Calculations on the removal of one surface atom as TiBr4(g) on tetragonal SrTiO3(001) surface with TiO2 termination, bare to begin with, plus 5.0 adsorbed HBr per nm² (periodic surface cell, 1.21 nm² in area) with rev-vdW-DF2//r2SCAN+rVV10 (remark: not checked against measurements; a rebuilt layer, which a real surface needn't reach; an upper bound) yield an energy of removal at the most favourable site found, using surface ligands where any are needed of 4.93 eV. With HSE06, we obtain for a Rh dopant on an In site in bixbyite diindium trioxide [Ia-3] (charge +1, spin 1/2, on the In site with 6 O at a mean 2.18 Å, about Ci symmetry, nucleus: O with 4 In at 2.11 to 2.24 Å, 4.06 Å from the atom with the most spin, mean of 2 alike) a N_p↑ − N_p↓ in the atom's PAW sphere of 0.011 electrons. With r²SCAN, we obtain for a regular Ga atom (as a self-trapping site) near the interface of amorphous Al2O3 on amorphous InGa3Zn2O8 (1.1 Å from interface 1 in a-InGa3Zn2O8, coordinated by 4 O) (remark: one site in one model; shallow levels aren't counted) a stable charge state q for any E_F in the a-InGa3Zn2O8 gap of 0.00 e. Calculations on the reaction Br* + H* → HBr(g) (recombinative desorption) at facing atoms of two dimer rows (Si-Br and Ge-H) on otherwise clean Si(001)-2×1 (2.36 nm² cell) with HSE06-D3(BJ)//r2SCAN+rVV10 (remark: r2SCAN+rVV10 missed its lab check on barriers; a state with two lone dangling bonds may have a lower, spin-polarized form; no saddle was found) yield an energy barrier of 2.33 eV.